Simulation summary

Compound  Symmetry  Case  experimental value  Functional  Remark  Result
LaSrPSe  R3m, no. 160  +1.6% equibiaxial strain in (0001)  -  PBEsol  doubtful  static k value 20.5
Zn2GeO4 (zinc orthogermanate)  Cmc21, no. 36  -  Zn2GeO4 (R-3): refractive index 1.769 (at 589 nm, middle principal value)  r2SCAN  -  ⟨ε∞⟩ 4.375; directionally averaged long-wavelength refractive index 2.092
Al4PdNiRu4  Amm2, no. 38  -1.5% [001] uniaxial strain, lateral dimensions fixed  -  PBEsol  without LO-TO splitting  highest Γ-point phonon frequency 379 1/cm
Pt3Mg2Ca  P4/mmm, no. 123  lattice fixed to that of CaMg2Au3  -  r2SCAN  -  electronic density of states near the Fermi level (within about 0.2 eV) 0.379 states/eV per atom
Mg3V2O8 (magnesium orthovanadate)  Cmce, no. 64  +1.5% equibiaxial strain in (100)  -  r2SCAN  -  softest optical mode frequency at q = 0 (negative if unstable) 144.6 1/cm; ⟨ε∞⟩ 3.540; directionally averaged long-wavelength refractive index 1.881
Mg2SSe  R-3m  -0.5% biaxial strain in the (0001) plane  -  PET-OMAD-S+D3(BJ) (machine-learned potential)  -  E_strained − E_unstrained 0.419 meV atom⁻¹; direction-averaged in-plane stress σip (positive for tension) -0.752 GPa
ordered Ge0.3Si0.7  R3m, no. 160  under biaxial strain of +1.5% in the (0001) plane, other dimensions fixed  Ge0.3Si0.7 (alloy, amorphous): optical gap 1.55 eV (film, hydrogenated (a-Si1-xGex:H), glow discharge)  LDA  -  calculated VBM–CBM gap 0.42 eV
Ir2HfSi2  I4/mmm, no. 139  -  -  LDA  -  electronic density of states near the Fermi level (within about 0.2 eV) 0.314 states/eV per atom
Nb (columbium)  Fddd, no. 70  -  -  GFN1-xTB (tight binding)  doubtful: it relaxed to a cell whose proportions differ from the given one's by over 8%  E − E_bcc 73.84 meV atom⁻¹
wurtzite AlSb  P63mc  -2.25% biaxial strain in the (0001) plane  unstrained AlSb (F-43m): smallest direct gap 2.22 eV (300 K, optical)  HSE06  -  calculated min. direct gap 1.944 eV
Ba3SrTe2Br4  Pm  -  -  HSE06+D3(BJ)  -  bulk modulus K 20 GPa
Cu2Mg2Ba  I4/mmm, no. 139  -  -  r2SCAN  -  cell volume per atom 23.6 Å3/atom
HgCu2Br2I2  P1, no. 1  -  -  HSE06  -  cell volume per atom 31.8 Å3/atom
Ti4IrAg  P4/mmm  at 4 GPa  -  PBEsol  -  cell volume per atom 15.5 Å3/atom
Ti2PbCaO6  Pmm2, no. 25  -  -  MACE-MPA-0 (machine-learned potential)  without LO-TO splitting  highest Γ-point phonon frequency 772 1/cm
In3Co2  P-3m1, no. 164  -  -  SevenNet-l3i5 (machine-learned potential)  -  formation enthalpy 0.02 eV per atom